Computed values

SnIn2Ba in P2_1/m; DFT (r2SCAN); reflectance (450 nm) 56 %; reflectance (550 nm) 54 %; reflectance (633 nm) 54 %; reflectance (650 nm) 54 %
C3H10N2TeZn in Pbcm; r2SCAN+rVV10; electron density of states mass 0.72 m_e; effective density of conduction states at 300 K 1.5e+19 per cm³; distance to the next conduction band 0.52 eV; hole mass 2.6 m_e; hole density of states mass 5.3 m_e; effective density of valence states at 300 K 3e+20 per cm³
RuSc2Si2 in P4/mbm; DFT (r2SCAN); colour CIELAB (L*) 74; colour CIELAB (a*) 2; colour CIELAB (b*) -4; colour CIELAB (C*) 4
ZrMgSc2C in P4/mmm; DFT (r2SCAN); mean Bader charge (Sc) 1.36 e; mean Bader charge (Mg) 0.11 e; mean Bader charge (Zr) -0.32 e; mean Bader charge (C) -2.50 e
AlIr2Mg2 in Immm; DFT (r2SCAN); reflectance (450 nm) 51 %; reflectance (550 nm) 55 %; reflectance (633 nm) 56 %; reflectance (650 nm) 55 %
Mg3SnN in Pm-3m; DFT (r2SCAN); states at Fermi level with spin-orbit coupling 0.58 per eV per atom
Bi5Ga3Cl12 in R-3c; r2SCAN+rVV10; bulk over shear modulus 3.61; longitudinal sound speed 2.41 km/s; transverse sound speed 1.09 km/s; mean sound speed 1.22 km/s; Debye temperature 118 K; minimum lattice thermal conductivity 0.27 W/(m K)
Cu3Co(OH)6Cl2 in P21; r2SCAN+U; electron density of states mass 12 m_e; effective density of conduction states at 300 K 1e+21 per cm³; distance to the next conduction band of its spin 0.15 eV; hole mass 10 m_e; hole density of states mass 8.0 m_e; effective density of valence states at 300 K 5.7e+20 per cm³
Al3PtSc2 in P6_3/mmc; DFT (r2SCAN); energy of formation -0.9 eV per atom
Sc6Si2SeS3 in C2/m; DFT (r2SCAN); permittivity at 633 nm (ε1) 3.1; permittivity at 633 nm (ε2) 12
SnVHf in P4/nmm; DFT (r2SCAN); field gradient Vzz (Hf) -6.32 ×10²¹ V/m²; field gradient's asymmetry (Hf) 0.00; quadrupole coupling size (Hf) 515 MHz; highest NQR line (Hf) 110 MHz; field gradient Vzz (V) -0.50 ×10²¹ V/m²; field gradient's asymmetry (V) 0.00
Na2CsBO3 in Pmmn; DFT (r2SCAN); quadrupole coupling size (Na) 1.81 MHz; highest NQR line (Na) 0.985 MHz; field gradient Vzz (B) 2.66 ×10²¹ V/m²; field gradient's asymmetry (B) 0.08; quadrupole coupling size (B) 2.61 MHz; highest NQR line (B) 1.31 MHz